DFT (LDA) run on polar Pca2₁ HfO2 containing Nd on 6.25% of cation sites together with compensating O-site vacancies on 1.56% of O sites, (001) film at 0% biaxial strain, one quasi-random Hf30Nd2O63 cell, single domain, axis 1 the long one and 3 along the polarization as counted from fluorite (remark: not checked against measurements) finished: d33,f along the film normal = -4.19 pm/V